crystal	system	theory	work function [eV]	expt.
(001) Mo surface	7.8 Å film	DFT-LDA	4.4	work function = 4.53 eV (bcc, single crystal, (001) face)
Ta3NbS8	substitutional As on the S site (As_S) (next to 1 Nb and 2 Ta) in a sheet, 1 in 24	DFT (PBEsol)	5.9	-